At the r2SCAN+rVV10 level, Y4AuTe3 [Cmmm] (remark: metallic, and in good metals electrons carry most of the heat) shows a bulk modulus divided by modulus of rigidity of 2.07, a longitudinal elastic wave velocity (v$_{l}$) of 3.90 km/s, a transverse speed of sound of 2.12 km/s, an average acoustic velocity of 2.36 km/s, a Debye characteristic temperature of 230 K and a theoretical minimum κ$_{L}$ of 0.49 W/m-K.
At the r2SCAN+U level, Mn$_{3}$Fe$_{2}$Ge$_{3}$O$_{12}$ garnet shows a magnetization of 0.26 T.
According to r²SCAN, SrMg$_{3}$Ir [Pm-3m] has a perceptual lightness L* of 69, a CIE a* of 2, a b* value of -9 and a CIELAB chroma C* of 9.
According to GW (G0W0@r2SCAN), BaMn2O(PO4)2 [C2] has a calculated smallest valence-to-conduction band separation at the same k-point of 3.80 eV, a calculated band gap in the presence of spin-orbit coupling of 3.71 eV, an energy separation between the spin-up and spin-down valence band maxima of 1.11 eV, an energy separation between the spin-up and spin-down conduction band minima of 1.11 eV, a Z(VBM) of 0.72 and a quasi-particle pole strength at the conduction band bottom of 0.72.
According to r²SCAN, La$_{2}$PdAuGe$_{2}$ [P-6m2] has a bulk elastic modulus of 90 GPa.
According to r2SCAN+rVV10, InSn$_{2}$Sb$_{3}$ [I4/mmm] has a bulk elastic modulus of 60 GPa.
At the r²SCAN level, CaRuSi$_{3}$ [I4mm] shows an elastic shear modulus of 29.0 GPa, an elastic modulus of 79.9 GPa, a ν of 0.38, a ρ of 4.36 g/cm³, a K of 109 GPa and a universal anisotropy index A^U of 5.1.
According to r2SCAN+rVV10, La4CBiTe [Cmcm] has a La–C nearest-neighbor distance of 2.34 angstrom, a La–Bi nearest-neighbor distance of 3.32 angstrom and a La–Te nearest-neighbor distance of 3.41 angstrom.